Simulation summary

With DD-RSH-CAM, we obtain for Si on As's site in ZnAs [Pbca] a trap level Et − Ev (0/1-) of 0.00 eV and a trap depth Ec − Et (0/1-) of 0.86 eV.
Calculations on the (10-10) facet of 2H-copper scandium oxide [P6_3/mmc] (CuO2 termination above 2 Sc, from the bulk band edges) with r²SCAN yield an IP of 5.07 eV.